Computed values

When an O atom (bonded to 2 In and 2 Zn; 3.35 Å from the defect) at an O vacancy holding one H (charge -1; as H on metal; the missing O was bonded to 1 In, 1 Ga and 1 Zn; nearest metals Ga at 1.7 Å, Zn at 1.9 Å, Zn at 2.9 Å, In at 3.2 Å and In at 3.6 Å) in amorphous InGaZnO₄ with a low mass density of 5.24 g cm⁻³ is calculated with LAK on r2SCAN geometries (remark: such values missed their lab check; a learned potential made the glass; it may ionize in a larger cell; metals trap two of the electrons, and in HSE06 such forms are almost never as stable as charge +1), the quadrupole coupling C_Q of ¹⁷O is 2.85 MHz.